DFT results

We ran harmonic transition-state theory on r²SCAN+rVV10//rev-vdW-DF2 on the reaction RuCp2* → Ru(Cp)* + (Cp)* on Al-terminated RuAl(100) precovered with 2.5 (Cp) per nm² (surface cell area 1.61 nm²) (remark: the same calculation in rev-vdW-DF2 missed its lab check on clean surfaces' barriers; only an estimate, as no saddle converged; may be too fast, as any rise to the separated fragments isn't counted) and found that its log10 of the rate constant of the forward reaction in s⁻¹ at 200 °C is -19.1, its log10 of the rate constant of the forward reaction in s⁻¹ at 300 °C is -13.7, its log10 of the rate constant of the forward reaction in s⁻¹ at 400 °C is -9.9 and its log10(reaction probability per collision from the gas) at 300 °C, site blocking by the layer ignored is -24.1.
We ran harmonic transition-state theory on r²SCAN+rVV10//rev-vdW-DF2 on the reaction Mo(PhEt)2* → Mo(PhEt)* + PhEt* on Mo(110) precovered with 4.6 NH per nm² (1.75 nm² cell, PhEt: ethylbenzene) (remark: the same calculation in rev-vdW-DF2 missed its lab check on clean surfaces' barriers; the path may rise further; only an estimate, as no saddle converged; may be too fast, as any rise to the separated fragments isn't counted) and found that its log10 of the rate constant of the forward reaction in s⁻¹ at 200 °C is 1.2, its log10 of the rate constant of the forward reaction in s⁻¹ at 300 °C is 3.2 and its log10 of the rate constant of the forward reaction in s⁻¹ at 400 °C is 4.5.
When the reaction Ir(Me-amd)(CO)2* + O* → Ir(CO)2* + CH3NC(CH3)(O)NCH3* on Ir(111) precovered with 7.4 O per nm² (1.61 nm² cell, Me-amd: N,N'-dimethylacetamidinate) is calculated with harmonic transition-state theory on optB88-vdW//rev-vdW-DF2 (remark: the same calculation in rev-vdW-DF2 missed its lab check on clean surfaces' barriers; the barrier may be too high, as the path starts above the reactants' lowest state; a lower path may have been missed; only an estimate, as no saddle converged; may be too fast, as any rise to the separated fragments isn't counted), the log10 of the forward rate constant in site⁻¹ s⁻¹ at 200 °C and unit coverages is -6.5, the log10 of the forward rate constant in site⁻¹ s⁻¹ at 300 °C and unit coverages is -2.6 and the log10 of the forward rate constant in site⁻¹ s⁻¹ at 400 °C and unit coverages is 0.1.
We ran harmonic transition-state theory on optB88-vdW//rev-vdW-DF2 on the elementary step CH3OH* → CH2OH* + H* on the Al/Cu-terminated θ-CuAl2(101) surface (remark: the same calculation in rev-vdW-DF2 missed its lab check on barriers) and found that its log10 of the rate constant of the forward reaction in s⁻¹ at 200 °C is -5.7, its log10 of the rate constant of the forward reaction in s⁻¹ at 300 °C is -2.5, its log10 of the rate constant of the forward reaction in s⁻¹ at 400 °C is -0.3, its log₁₀(k_−1/s⁻¹), reverse step, per site with θ = 1 for each reacting adsorbate, T = 300 °C is -0.3 and its log10 of the reaction probability per gas-surface collision at 300 °C is -12.5.
When the reaction Mo((CH3)3CN)2(N(CH3)2)2* + H* → Mo((CH3)3CN)2(N(CH3)2)* + HN(CH3)2* on Si-terminated tetragonal MoSi2(112) precovered with 4.8 H per nm² (surface cell area 1.65 nm²) is calculated with harmonic transition-state theory on r²SCAN+rVV10//rev-vdW-DF2 (remark: the same calculation in rev-vdW-DF2 missed its lab check on clean surfaces' barriers; the surface itself rearranges; may be too fast, as any rise to the separated fragments isn't counted), the log10 of the forward rate constant in site⁻¹ s⁻¹ at 200 °C and unit coverages is 1.9, the log10 of the forward rate constant in site⁻¹ s⁻¹ at 300 °C and unit coverages is 4.1 and the log10 of the forward rate constant in site⁻¹ s⁻¹ at 400 °C and unit coverages is 5.6.
When the reaction Ru(CH2CHCHCH2)(PhEt)* → Ru(cyclo[C(CHCH3)CHCHCHCHCH])(CH2CHCHCH2)* + H* on Ru(0001) precovered with 7.5 H per nm² (1.59 nm² cell, PhEt: ethylbenzene) is calculated with harmonic transition-state theory on optB88-vdW//rev-vdW-DF2 (remark: the same calculation in rev-vdW-DF2 missed its lab check on clean surfaces' barriers; a bond is so stretched that an adsorbate may be little more than its pieces; may be too fast, as any rise to the separated fragments isn't counted), the log10 of the rate constant of the forward reaction in s⁻¹ at 200 °C is 7.4, the log10 of the rate constant of the forward reaction in s⁻¹ at 300 °C is 8.2 and the log10 of the rate constant of the forward reaction in s⁻¹ at 400 °C is 8.8.
When the reaction Rh(cod)(Cp)* + H* → Rh(cod)* + CpH* on Rh(211) precovered with 11.2 H per nm² (1.78 nm² cell, cod: 1,5-cyclooctadiene) is calculated with harmonic transition-state theory on optB88-vdW//rev-vdW-DF2 (remark: the same calculation in rev-vdW-DF2 missed its lab check on clean surfaces' barriers; an adsorbate's ring lies on the surface, and has nearly left its metal; the barrier may be too high, as the path starts above the reactants' lowest state; the barrier may be too low, as DFT didn't follow the whole path; DFT didn't follow the whole path; may be too fast, as any rise to the separated fragments isn't counted), the log10 of the forward rate constant in site⁻¹ s⁻¹ at 200 °C and unit coverages is -4.7, the log10 of the forward rate constant in site⁻¹ s⁻¹ at 300 °C and unit coverages is -1.7 and the log10 of the forward rate constant in site⁻¹ s⁻¹ at 400 °C and unit coverages is 0.5.
We ran harmonic transition-state theory on RPBE//rev-vdW-DF2 on the reaction Ni(iPr-amd)2* + H* → Ni(iPr-amd)* + HiPr-amd* on Ni/Si-terminated NiSi(111) (HiPr-amd: N,N'-diisopropylacetamidine, iPr-amd: N,N'-diisopropylacetamidinate) (remark: the surface itself rearranges) and found that its log10 of the forward rate constant in site⁻¹ s⁻¹ at 200 °C and unit coverages is 5.9, its log10 of the forward rate constant in site⁻¹ s⁻¹ at 300 °C and unit coverages is 7.3, its log10 of the forward rate constant in site⁻¹ s⁻¹ at 400 °C and unit coverages is 8.3 and its log₁₀(k_−1/s⁻¹), reverse step, per site with θ = 1 for each reacting adsorbate, T = 300 °C is -14.7.
When the reaction Zn(acac)* → Zn* + acac* on Pt(111) (acac: acetylacetonate) is calculated with harmonic transition-state theory on rev-vdW-DF2 (remark: this method missed its lab check on barriers), the log10 of the rate constant of the forward reaction in s⁻¹ at 200 °C is 2.3, the log10 of the rate constant of the forward reaction in s⁻¹ at 300 °C is 4.2, the log10 of the rate constant of the forward reaction in s⁻¹ at 400 °C is 5.5 and the log₁₀(k_−1/s⁻¹), reverse step, per site with θ = 1 for each reacting adsorbate, T = 300 °C is 11.6.
When the reaction TaCl5* → TaCl4* + Cl* on Al-terminated Al3Ta(110) precovered with 17.9 Ta per nm² (1.4 nm² cell) is calculated with harmonic transition-state theory on rev-vdW-DF2 (remark: this method missed its lab check on clean surfaces' barriers; an adsorbed state may be short-lived; it may split as it lands; may be too fast, as any rise to the separated fragments isn't counted; further bonds break past the saddle), the log10 of the rate constant of the forward reaction in s⁻¹ at 200 °C is 12.3, the log10 of the rate constant of the forward reaction in s⁻¹ at 300 °C is 12.4 and the log10 of the rate constant of the forward reaction in s⁻¹ at 400 °C is 12.4.
We ran harmonic transition-state theory on optB88-vdW//rev-vdW-DF2 on the surface step Al(CH3CH(CH2)CH3)(Cp)* → Al(Cp)* + CH3CH(CH2)CH3* on the Al-terminated NiAl(100) surface (remark: the same calculation in rev-vdW-DF2 missed its lab check on barriers; an adsorbate's ring lies on the surface, and has nearly left its metal) and found that its log10 of the rate constant of the forward reaction in s⁻¹ at 200 °C is 5.4, its log10 of the rate constant of the forward reaction in s⁻¹ at 300 °C is 6.6, its log10 of the rate constant of the forward reaction in s⁻¹ at 400 °C is 7.5 and its log₁₀(k_−1/s⁻¹), reverse step, per site with θ = 1 for each reacting adsorbate, T = 300 °C is 3.8.
When the reaction Ti(CH3)2Cp2* → Ti(CH3)2(Cp)* + (Cp)* on Si-terminated C54-TiSi2(111) precovered with 8.8 Si per nm² (1.82 nm² cell) is calculated with harmonic transition-state theory on r²SCAN+rVV10//rev-vdW-DF2 (remark: the same calculation in rev-vdW-DF2 missed its lab check on clean surfaces' barriers; a pose with a barely broken bond is lower; an adsorbed state may be short-lived; the search may have missed a lower arrangement of the layer; may be too fast, as any rise to the separated fragments isn't counted), the log10 of the rate constant of the forward reaction in s⁻¹ at 200 °C is -0.3, the log10 of the rate constant of the forward reaction in s⁻¹ at 300 °C is 1.9 and the log10 of the rate constant of the forward reaction in s⁻¹ at 400 °C is 3.5.